Ga3Al2P3Sb2 (Imm2), (100) facet, 4.0 Å thick by HISS -> IP 6.12 eV
GdAlO3 perovskite, (100) facet, 10.6 Å thick by DFT-HSE06 -> IP 7.19 eV
In3Ga3STe5, neutral vacancy on the gallium sublattice (VGa) (next to 1 In and 3 Te) in a sheet, supercell size: 60 atoms by DFT-PBEsol (remark: doubtful) -> IP 5.13 eV
TlHBr2, (100) thin film, slab thickness of about 7 Å, surface indexed in the ordered cell by DFT-r2SCAN -> IP 6.31 eV
PbCuF4 (C2/m), (010) facet, 11.5 Å thick by BEEF-vdW (remark: doubtful: the cells may differ in a second way, such as a distortion that only some of them made, so their differences needn't come from the stated change) -> IP 7.46 eV
AgCuAl2Se4 (I-42m), (100) facet, 14.0 Å thick by DFT-PBEsol -> IP 5.50 eV
AgBiF4 (I41md), (100) facet, 11.5 Å thick by HLE17 -> IP 7.90 eV
BaZrN2 (P4/nmm), (100) facet, 4.1 Å thick by DFT-HSE06 -> IP 3.17 eV
CaMgS2 (Cmcm), (001) facet, 13.7 Å thick by DFT-r2SCAN -> IP 5.33 eV
Sc3InGaN5 (Imm2), (010) facet, 9.0 Å thick by DFT-r2SCAN -> IP 4.17 eV
Ca3Sc2HfAs6 (C2/m), (010) surface, 11.8 Å film by r2SCAN+SOC -> IP 4.17 eV
CdCo2F6 (P-31m), (11-20) facet, 10.3 Å thick by DFT-PBEsol -> IP 5.52 eV
InGaAl2P4 (I-42m), (100) facet, 11.1 Å thick by DFT-PBEsol -> IP 5.38 eV
SrCaCu2As2 (P-3m1), (11-20) surface, 8.3 Å film by SG4 -> IP 3.44 eV
ScBi2S4Cl (C2/m), (010) facet, 3.9 Å thick by HISS -> IP 7.65 eV
scheelite-type ScVO4, (001) facet, 5.3 Å thick by DFT-PBEsol -> IP 7.83 eV